{"compound": "GaB3P4", "space_group": "No. 215", "method": "SCAN", "wavenumber of the lowest-lying optical phonon at the Brillouin zone centre (negative if imaginary) [cm-1]": 214.8}
{"compound": "Pb2GaNbO6", "space_group": "No. 38", "method": "DFT (PBE)", "directionally averaged hole effective mass (harmonic mean) [m_0]": 0.507}